DFT results

NbSn13 (space group P4/m, no. 83) was studied in GGA-PBEsol, where its formation enthalpy equals 0.01 eV atom⁻¹.